compound & space group & theory & energy above the convex hull [meV/atom] & E_coh per atom [eV/atom] & volumetric mass density [g/cm^3] & energy of formation including the spin-orbit interaction [eV/atom] \\
\hline
Ag2CdSnSeS3 & Cm, #8 & r²SCAN+rVV10 & 23 & 3.30 & 5.18 & -0.417 \\